Relaxed structures from a DFT study of a free-standing (111) film of 5 cation layers cut from cubic (Fm-3m) ZrO2; with 2 H2O taken up on each face per 45 Å² cell

They can include metastable forms, forms that only their symmetry keeps from distorting, and reference structures, such as a clean host or a free molecule. Many lattices were held, and may come from another functional. Learned potentials proposed many of the starting structures, and made any amorphous part.

A film (8 H, 44 O and 20 Zr atoms), relaxed in r2SCAN+rVV10:
72
Lattice="7.1838 0 0 3.5919 6.2214 0 0 0 31.4" pbc="T T F"
H 4.677 4.809 6.99
H 0.771 0.855 7.243
H 6.423 1.221 7.329
O 5.232 5.511 7.345
O 7.313 1.606 7.377
H 7.666 4.265 7.555
O 7.644 4.289 8.517
O 5.365 1.026 9.002
O 2.158 1.298 8.965
O 3.576 4.108 8.982
Zr 5.499 5.309 9.368
Zr 7.388 2.11 9.645
Zr 3.791 2.184 9.684
Zr 9.185 5.288 9.795
O 0.286 0.105 10.214
O 5.797 3.374 10.168
O 7.189 5.982 10.519
O 8.847 3.245 10.593
O 3.881 2.2 11.709
O 9.282 5.388 11.833
O 7.091 1.977 11.977
O 5.316 5.137 12.158
Zr 1.861 3.142 12.641
Zr 7.237 6.209 12.57
Zr 0.136 0.054 12.74
Zr 5.503 3.157 12.687
O 2.054 1.189 13.247
O 7.432 4.245 13.249
O 5.24 0.986 13.563
O 3.477 4.028 13.567
O 0.215 0.108 14.779
O 5.609 3.225 14.763
O 8.808 2.994 15.095
O 7.008 6.098 15.08
Zr 5.352 1.003 15.602
Zr 3.563 4.105 15.63
Zr 1.832 1.034 15.742
Zr 7.204 4.144 15.74
O 3.763 2.149 16.261
O 9.151 5.267 16.254
O 6.956 1.927 16.586
O 5.167 5.036 16.589
O 1.936 1.098 17.796
O 7.324 4.208 17.798
O 5.108 0.853 18.142
O 3.311 3.962 18.124
Zr 7.038 1.967 18.62
Zr 5.245 5.079 18.628
Zr 3.536 2.018 18.808
Zr 8.924 5.129 18.803
O 0.075 0.019 19.258
O 5.459 3.131 19.259
O 8.64 2.89 19.627
O 6.842 6.005 19.629
O 3.636 2.079 20.871
O 9.024 5.188 20.867
O 6.772 1.811 21.26
O 4.977 4.921 21.259
Zr 8.689 2.913 21.632
Zr 6.894 6.024 21.634
Zr 5.217 2.986 22.008
Zr 10.604 6.097 22.004
O 1.766 0.991 22.358
O 7.154 4.102 22.36
O 4.857 0.71 22.789
O 3.061 3.821 22.788
H 5.015 0.79 23.739
H 3.216 3.904 23.739
O 5.275 3.034 24.012
O 10.663 6.145 24.01
H 0.651 0.347 24.407
H 6.04 3.457 24.41

A film (8 H, 44 O and 20 Zr atoms), relaxed in r2SCAN+rVV10:
72
Lattice="7.1838 0 0 3.5919 6.2214 0 0 0 31.4" pbc="T T F"
H 2.943 1.701 7.013
H 8.337 4.814 7.015
O 3.711 2.123 7.406
O 9.1 5.236 7.415
H 5.769 1.254 7.681
H 3.969 4.369 7.681
O 5.921 1.343 8.632
O 4.13 4.446 8.631
O 1.835 1.054 9.057
O 7.223 4.167 9.063
Zr 3.774 2.173 9.41
Zr 9.158 5.282 9.421
Zr 7.483 2.242 9.787
Zr 5.685 5.353 9.784
O 4.01 0.238 10.165
O 2.216 3.345 10.16
O 10.741 6.197 10.545
O 5.35 3.082 10.553
O 7.53 2.266 11.79
O 5.73 5.381 11.789
O 8.917 5.144 12.147
O 3.531 2.03 12.163
Zr 0.071 0.033 12.61
Zr 5.454 3.141 12.623
Zr 3.743 0.079 12.776
Zr 1.949 3.194 12.793
O 5.681 1.193 13.301
O 3.876 4.31 13.275
O 1.661 0.96 13.619
O 7.062 4.07 13.608
O 3.815 0.128 14.813
O 2.027 3.242 14.831
O 5.226 3.016 15.129
O 10.629 6.122 15.152
Zr 1.781 1.012 15.684
Zr 7.184 4.143 15.667
Zr 5.429 1.048 15.759
Zr 3.638 4.17 15.792
O 7.35 2.175 16.306
O 5.586 5.274 16.337
O 3.415 1.953 16.61
O 8.76 5.083 16.635
O 3.705 4.256 17.827
O 5.538 1.092 17.856
O 1.538 0.909 18.095
O 7.001 3.987 18.166
Zr 3.539 2.003 18.649
Zr 7.139 2.03 18.721
Zr 8.886 5.137 18.739
Zr 5.375 5.138 18.828
O 3.627 0.054 19.188
O 1.956 3.122 19.414
O 5.057 3.028 19.6
O 10.591 6.04 19.66
O 7.141 2.24 20.767
O 8.51 4.983 20.997
O 5.578 5.124 20.957
O 3.424 1.879 21.156
Zr 8.9 3.017 21.565
Zr 5.234 2.975 21.689
Zr 10.727 6.159 21.684
Zr 7.112 6.201 21.994
O 5.496 0.953 22.273
O 3.479 4.187 22.317
O 1.457 1.004 22.519
O 7.056 3.827 22.821
H 6.964 3.726 23.775
O 3.624 0.263 24.021
O 4.783 2.702 24.047
H 4.428 1.774 24.163
H 4.039 3.301 24.183
H 2.738 0.363 24.387

A film (8 H, 44 O and 20 Zr atoms), relaxed in r2SCAN+rVV10:
72
Lattice="7.1838 0 0 3.5919 6.2214 0 0 0 31.5" pbc="T T F"
H 5.407 5.913 6.985
H 8.999 5.913 6.985
O 5.378 5.043 7.388
O 8.97 5.043 7.388
H 3.589 3.683 7.665
H 7.181 3.683 7.665
O 3.591 3.515 8.617
O 7.183 3.515 8.617
O 1.796 0.983 9.05
O 5.388 0.983 9.05
Zr 5.386 4.97 9.392
Zr 8.978 4.97 9.392
Zr 3.592 1.716 9.78
Zr 7.184 1.716 9.78
O 3.591 5.725 10.141
O 7.183 5.725 10.141
O 5.385 3.151 10.54
O 8.977 3.151 10.54
O 3.59 1.661 11.783
O 7.182 1.661 11.783
O 5.387 5.261 12.163
O 8.979 5.261 12.163
Zr 1.795 3.041 12.6
Zr 5.387 3.041 12.6
Zr 3.591 6.04 12.804
Zr 7.183 6.04 12.804
O 3.591 3.809 13.277
O 7.182 3.809 13.277
O 1.794 1.199 13.622
O 5.386 1.199 13.622
O 3.591 5.949 14.836
O 7.182 5.949 14.836
O 5.386 3.318 15.177
O 8.978 3.318 15.177
Zr 1.794 1.086 15.668
Zr 5.386 1.086 15.668
Zr 3.59 4.103 15.832
Zr 7.182 4.103 15.832
O 3.59 1.871 16.322
O 7.182 1.871 16.322
O 5.386 5.46 16.664
O 8.978 5.46 16.664
O 3.591 3.989 17.878
O 7.182 3.989 17.877
O 1.795 1.379 18.222
O 5.387 1.379 18.222
Zr 5.386 5.369 18.696
Zr 8.978 5.369 18.696
Zr 3.591 2.147 18.9
Zr 7.182 2.147 18.9
O 3.591 6.148 19.337
O 7.182 6.148 19.336
O 5.386 3.527 19.716
O 8.978 3.527 19.716
O 3.59 2.038 20.96
O 7.182 2.038 20.96
O 5.387 5.685 21.36
O 8.979 5.685 21.36
Zr 5.388 3.473 21.72
Zr 8.98 3.473 21.72
Zr 3.591 0.218 22.109
Zr 7.182 0.218 22.108
O 3.592 4.205 22.45
O 7.184 4.205 22.45
O 1.795 1.674 22.883
O 5.386 1.674 22.883
H 1.794 1.507 23.835
H 5.387 1.507 23.835
O 3.583 0.146 24.113
O 7.175 0.146 24.112
H 3.606 5.496 24.514
H 7.198 5.496 24.515
